With HSE06 hybrid DFT, we obtain for L21 FeCo₂Ge (+1.2% axial strain in the [110] direction) a volume of 11.8 Å³ per atom.

Calculations on tetragonal Ag₂CdSiSe₄ [#121] (+0.5% axial strain in the [001] direction) with DFT (PBEsol) yield an energy relative to the unstrained cell of 0.057 meV/atom and a uniaxial stress, positive in tension of 0.147 GPa.

With MS-B86bl, we obtain for Ga4AlN4As [R3m] a density of states within about 0.2 eV of the Fermi level of 0.129 states/eV per atom.

With DFT-LDA, we obtain for orthorhombic AlCoRhNi [#47] (remark: doubtful: it includes the strain energy of another functional's geometry) a formation energy of -0.36 eV per atom.

With r2SCAN meta-GGA, we obtain for KGeP [P3m1] a calculated smallest direct gap of 1.122 eV.

With DFT (PBEsol), we obtain for monoclinic Sr₂HfPtO₆ [#12] (under biaxial strain of +1.5% in the (001) plane) an energy relative to the unstrained cell of 4.272 meV/atom and a mean in-plane stress, positive in tension of 3.555 GPa.

Calculations on tetragonal Ti₃PtCo₂ [#123] with r2SCAN meta-GGA (remark: doubtful) yield a formation energy of -0.56 eV per atom.

Calculations on rhombohedral YCa₂SbO₆ [#146] with DFT (PBEsol) yield a static dielectric constant of 14.4.